Simulation summary

With PBEsol, we obtain for orthorhombic Ni2FeMn [Cmmm, orthorhombic] ((100) biaxial strain, ε = +2.4%) a longest distance from Mn to its first shell of neighbours of 2.531 Å and a strain normal to the (100) plane of -1.238 %.